DFT results

Sr4SeS3 in Pm-3m by DFT-PBE -> mean electronic dielectric constant ε_∞ 4.784, polarization-averaged long-wavelength refractive index 2.187, optical birefringence (extraordinary minus ordinary) 0.000
HfK2Li2N4Ti in I-42m, #121 by DFT-PBE -> mean electronic dielectric constant ε_∞ 5.308, polarization-averaged long-wavelength refractive index 2.304, optical birefringence (extraordinary minus ordinary) -0.676
O6SnSr2Ti in I4/m, #87 by DFT-PBEsol -> mean electronic dielectric constant ε_∞ 4.984, polarization-averaged long-wavelength refractive index 2.232, optical birefringence (extraordinary minus ordinary) 0.018
GeO8SiSn2 in Imm2, #44 by DFT-PBEsol -> mean electronic dielectric constant ε_∞ 4.301, polarization-averaged long-wavelength refractive index 2.074
Ag2Cl4LiNa in Pmm2, #25 by DFT (r2SCAN) -> mean electronic dielectric constant ε_∞ 3.475, polarization-averaged long-wavelength refractive index 1.864
willemite-II Si3N4 in I-43d by DFT-PBEsol -> mean electronic dielectric constant ε_∞ 4.743 [experiment: Si3N4 (phase not stated): electronic permittivity = 4]
BaF6Li2Sr in P4/mmm, #123 by DFT-PBEsol -> mean electronic dielectric constant ε_∞ 2.577
HfO6Sr2Ti in I4/m, #87 by DFT (LDA) -> mean electronic dielectric constant ε_∞ 5.267